DFT (r2SCAN) gives an H atom (of a hydroxyl; nearest O at 0.985 and 2.55 Å; its O has Zn at 1.99 Å (which has 4 O), Zn at 2.02 Å (5 O), Zn at 2.08 Å (4 O)) at interstitial H (charge -1; as a hydroxyl; nearest metals In at 2.2 Å, Zn at 2.3 Å, Zn at 2.3 Å, Zn at 2.5 Å and Zn at 2.8 Å) in amorphous InZnO_x (In/Zn = 1/1) (remark: such values missed their lab check, which had only other elements; a learned potential made the glass; it may ionize in a larger cell; metals trap two of the electrons, and in HSE06 such forms are almost never as stable as charge +1) a quadrupole coupling C_Q of ²H of 0.247 MHz and a field-gradient asymmetry η of 0.02. HSE06 on r2SCAN geometries predicts that an H atom (neighbours In at 1.74 Å (which has 5 O); nearest O at 2.53 and 2.55 Å) at interstitial H (charge -1; as H on metal; nearest metals In at 1.7 Å, In at 2.7 Å, In at 2.9 Å, In at 3.3 Å and In at 3.4 Å) in amorphous InGaO_x (In/Ga = 2/1) (remark: such values missed their lab check, which had only other elements; a learned potential made the glass; usually not the lowest form at this charge; includes a lasting rearrangement of the glass) has a quadrupole coupling C_Q of ²H of 0.061 MHz and a field-gradient asymmetry η of 0.03. HSE06 on r2SCAN geometries gives an H atom (of a hydroxyl; nearest O at 0.967 and 2.71 Å; its O has Zn at 2.02 Å (which has 4 O), Zn at 2.09 Å (4 O), In at 2.33 Å (6 O)) at interstitial H (charge +1; as a hydroxyl; nearest metals Zn at 2.4 Å, Zn at 2.5 Å, Zn at 2.5 Å, In at 2.8 Å and Zn at 2.9 Å) in amorphous InZnO_x (In/Zn = 2/1) (remark: such values missed their lab check, which had only other elements; a learned potential made the glass) a quadrupole coupling C_Q of ²H of 0.305 MHz and a field-gradient asymmetry η of 0.01. HSE06 on r2SCAN geometries gives an H atom (neighbours Zn at 1.61 Å (which has 4 O), In at 2.05 Å (5 O); nearest O at 2.49 and 2.54 Å) at an O vacancy with one H 3.5 Å away (charge -1; as H on metal; the missing O was bonded to 3 In and 1 Zn; the metals nearest to the vacant site are In at 1.9 Å, In at 2.2 Å, In at 2.2 Å, In at 2.4 Å and Zn at 2.9 Å) in amorphous mixed oxide of indium, gallium and zinc in the atomic proportions 4:2:3 (remark: such values missed their lab check, which had only other elements; a learned potential made the glass; it may ionize in a larger cell; metals trap two of the electrons, and in HSE06 such forms are almost never as stable as charge +1) a quadrupole coupling C_Q of ²H of 0.066 MHz and a field-gradient asymmetry η of 0.12. HSE06 on r2SCAN geometries predicts that an H atom (of a hydroxyl; nearest O at 0.998 and 1.56 Å; its O has In at 2.14 Å (which has 5 O), In at 2.30 Å (5 O), Ga at 2.34 Å (6 O)) at interstitial H (charge -1; as a hydroxyl; nearest metals In at 2.5 Å, In at 2.5 Å, In at 2.5 Å, Ga at 2.9 Å and Ga at 3.1 Å) in amorphous InGaO_x (In/Ga = 1/2) (remark: such values missed their lab check, which had only other elements; a learned potential made the glass; metals trap two of the electrons, and in HSE06 such forms are almost never as stable as charge +1; includes a lasting rearrangement of the glass) has a quadrupole coupling C_Q of ²H of 0.187 MHz and a field-gradient asymmetry η of 0.11. DFT (r2SCAN) gives an H atom (neighbours Ga at 1.58 Å (which has 3 O), Ga at 1.79 Å (3 O); nearest O at 2.39 and 2.62 Å; H at 2.17 Å) at an O vacancy holding two H (charge 0; as two H on metals; the missing O was bonded to 2 In and 2 Ga; nearest metals Ga at 1.6 Å, Ga at 1.9 Å, In at 2.9 Å, In at 3.4 Å and In at 3.5 Å) in amorphous mixed oxide of indium, gallium and zinc in the atomic proportions 3:2:1 (remark: such values missed their lab check, which had only other elements; a learned potential made the glass; includes a lasting rearrangement of the glass) a quadrupole coupling C_Q of ²H of 0.106 MHz and a field-gradient asymmetry η of 0.11. HSE06 on r2SCAN geometries predicts that an H atom (neighbours In at 1.78 Å (which has 5 O); nearest O at 2.56 and 2.62 Å; H at 1.62 Å) at two interstitial H from a split H2 (charge 0; as one H on metal and a hydroxyl; the metals nearest to either H are In at 1.8 Å, In at 2.6 Å, In at 2.6 Å, In at 2.6 Å and In at 2.7 Å) in amorphous mixed oxide of indium, gallium and zinc in the atomic proportions 4:1:1 (remark: such values missed their lab check, which had only other elements; a learned potential made the glass) has a quadrupole coupling C_Q of ²H of 0.050 MHz and a field-gradient asymmetry η of 0.20. LAK on r2SCAN geometries gives an H atom (of a hydroxyl; nearest O at 0.970 and 2.41 Å; its O has Zn at 2.03 Å (which has 4 O), Zn at 2.07 Å (5 O), In at 2.35 Å (6 O)) at interstitial H (charge +1; as a hydroxyl; nearest metals In at 2.5 Å, Zn at 2.5 Å, Zn at 2.5 Å, Ga at 2.8 Å and Zn at 3.1 Å) in amorphous InGaZnO4 (remark: such values missed their lab check, which had only other elements; a learned potential made the glass) a quadrupole coupling C_Q of ²H of 0.289 MHz and a field-gradient asymmetry η of 0.02.